Task: estimate the r2SCAN result for Ba₂HFI₂ in #11 (superlattice with 2/2 periodicity).
Answer: mean distance from F to its 4 nearest neighbours 2.698 Å and mean distance from H to its 4 nearest neighbours 2.717 Å